Task: estimate the HSE06 result for P substituting for N in Ti4InBiN2 (P-6m2) (1 in 8).
Answer: substitution energy 1.73 eV

Q: What does r2SCAN give for Sr_Ca in CuCa2O3 (Immm) (sublattice concentration 1/10)?
A: The density of states within about 0.4 eV of the Fermi level is 0.126 states/eV per atom.